{"formula": "Ge-doped InP (F-43m, 6.1×10²⁰ cm⁻³, 3.12% of P sites substituted)", "case": "periodic dopant array, charge state q = 0, cell fixed to the undoped r2SCAN+rVV10 lattice, no SOC", "xc": "TASK on r²SCAN geometries", "remark": "not checked against measurements", "dopant scattering potential for holes (rms matrix element times cell volume, between states 0.53 Å⁻¹ apart and 0.23 eV from the band edge) [eV Å³]": 140}
{"formula": "bare Pt(111)", "case": "HfCl4 adsorbed on a full inhibitor layer of 3-hexyne (bound by hexyne → C6H9* + ½ H2; 3.0 per nm²), 1.67 nm² cell, gas at 10 Pa", "xc": "transition-state theory on optB88-vdW//r²SCAN+rVV10", "remark": "not checked against measurements; with estimated vibrations", "log10 of the equilibrium fractional coverage by the intact molecule, ignoring reactions (250 °C)": -7.4}
{"formula": "aluminum nitride (AlN)", "case": "Pt(Al) center", "xc": "G₀W₀@r²SCAN + r²SCAN relaxation energies", "remark": "spin-orbit coupling matters here, and is left out; less sure for a partly filled d or f shell; a charge may not be stable; an unsure finite-size correction; the host's gap may be too narrow; not converged with the cell's size; not checked against measurements", "transition level above valence band (+3/+2) [eV]": 0.14}
{"formula": "an isolated pair of neutral Cl and Re atoms", "case": "lowest electronic state found, classical scattering by the repulsive part of the potential, by centre-of-mass energy", "xc": "scalar-relativistic r²SCAN", "remark": "not checked against measurements", "momentum-transfer cross section (at 100 eV) [Å²]": 4.09, "momentum-transfer cross section (at 300 eV) [Å²]": 2.57, "momentum-transfer cross section (at 1000 eV) [Å²]": 1.38, "momentum-transfer cross section (at 3000 eV) [Å²]": 0.712}